First-principles data

Calculations on W_i in amorphous Si3N4 (q = 0, average of the lowest-energy sites of the cells) with DFT-r2SCAN (remark: this method missed its lab check; a learned potential made the glass; the guest binds to a flaw of the glass in some cells) yield a first-neighbour distance of the W atom of 2.00 Å.
With DFT-r2SCAN, we obtain for vacancy-mediated migration of Y in Ni2Al3 [P-3m1] (Al sublattice, paired with V_Al, rich limits at the elemental references or the onset of spontaneous vacancy formation, other compounds not considered) (remark: this method missed its lab check; diffusion in real samples may be far faster) a Ni-rich activation energy for diffusion via equilibrium vacancies of 2.63 eV and an Al-rich activation energy for diffusion via equilibrium vacancies of 3.70 eV.
With DFT-r2SCAN, we obtain for an ordered alloy with Cr on 1 of 8 Ti sites in TiN [Fm-3m] (neutral Ti7CrN8 cell of symmetry Fm-3m, in tension along [100], other stresses relaxed) (remark: the structure may change to another form before the highest stress; the magnetic moment jumps along the path) a shortest Cr–N bond length at peak stress among bonds present in the unstrained crystal of 2.05 Å, a length of the longest original Cr–N bond at the stress maximum of 2.76 Å, a shortest Ti–N bond length at peak stress among bonds present in the unstrained crystal of 2.05 Å and a length of the longest original Ti–N bond at the stress maximum of 2.53 Å.
With HSE06 ΔSCF on r2SCAN+rVV10 geometries, we obtain for a surface O atom (bonded to 3 Hf, and to Hf of the adsorbate; 1.2 Å below the adsorbate-free surface's top heavy atom) beside intact adsorbed Hf(OiPr)4 on hydroxylated monoclinic HfO2(-111), with 2.3 terminal OH and 2.3 bridging OH per nm² (coverage 0.57 per nm²) (remark: its lab check passed, but had no case like this) an O 1s binding energy (referenced to the vacuum level of the adsorbate-free surface, calibrated to one measured line) of 535.07 eV and an O 1s relative binding energy (substrate line set to zero) of -0.13 eV.